Calculations on N2OS3 (Cc) with r2SCAN+rVV10 shifted to the HSE06 gap yield a refractive index at 589 nm (at 56° from c) of 1.89, a refractive index at 589 nm (along b) of 2.29 and a refractive index at 589 nm (at 29° from a) of 2.62.
With r2SCAN shifted to the HSE06 gap, we obtain for CaMgO4Pb (Imma) a refractive index at 589 nm (along a) of 1.95, a refractive index at 589 nm (along b) of 2.04 and a refractive index at 589 nm (along c) of 2.09.
Calculations on PbCo3(CO3)4 (R32) with r2SCAN+U shifted to the HSE06 gap yield a refractive index at 589 nm (across c) of 1.94 and a refractive index at 589 nm (along c) of 1.72.
Calculations on Gd3NbO7 (P-1) with r2SCAN shifted to the HSE06 gap yield a refractive index at 589 nm (at 32° from c) of 2.12, a refractive index at 589 nm (at 44° from a) of 2.13 and a refractive index at 589 nm (at 30° from b) of 2.17.
With r2SCAN+rVV10 shifted to the HSE06 gap, we obtain for Au2BaS6Te2 (P-1) a refractive index at 589 nm (at 31° from b) of 2.65, a refractive index at 589 nm (at 61° from c) of 2.95 and a refractive index at 589 nm (at 26° from a) of 3.18.
Calculations on CrGa2InSe6 (C2/c) with r2SCAN shifted to the HSE06 gap yield a refractive index at 589 nm (at 4° from a) of 3.41, a refractive index at 589 nm (at 16° from b) of 3.49 and a refractive index at 589 nm (at 18° from c) of 3.56.
With r2SCAN+rVV10 shifted to the HSE06 gap, we obtain for C2H6N3O4PS (Cc) a refractive index at 589 nm (at 33° from a) of 1.54, a refractive index at 589 nm (at 27° from c) of 1.78 and a refractive index at 589 nm (along b) of 1.80.
Calculations on AlNS2Cl6 (P21/m) with r2SCAN+rVV10 shifted to the HSE06 gap yield a refractive index at 589 nm (at 36° from a) of 1.85, a refractive index at 589 nm (along b) of 2.07 and a refractive index at 589 nm (at 28° from c) of 2.26.